LiHfPtAl in F-43m, No. 216, lattice fixed to that of LiHfPtIn
functional: GW (G₀W₀@HSE06)
calculated band gap: 1.65 eV

Mg4Zn3O7 in I4/mmm, No. 139, -3% equibiaxial strain in (001)
functional: DFT-LDA
calculated band gap: 1.95 eV

Be2CdZnTe2Se2 in Pmm2
functional: r2SCAN meta-GGA
calculated band gap: 1.72 eV

corundum V2O3, -1% equibiaxial strain in (10-10)
functional: HSE06 hybrid DFT
remark: doubtful
calculated band gap: 1.10 eV
lab value: unstrained V2O3 (phase not stated): band gap 0.66 eV (low-temperature insulating phase)

Y3Sc2AlN6 in P4/mmm, No. 123
functional: HLE17
calculated band gap: 0.57 eV

BaNiO3 in P6_3mc, No. 186, uniaxial [1-100] strain of +2.4%
functional: PBEsol+SOC
calculated band gap: 1.05 eV

rhombohedral Ca3SiO5 in R3m, No. 160, uniaxial [0001] strain of +1%
functional: HSE06 hybrid DFT
calculated band gap: 4.85 eV

HIrSSe in R3m, No. 160
functional: HSE06 hybrid DFT
calculated band gap: 2.53 eV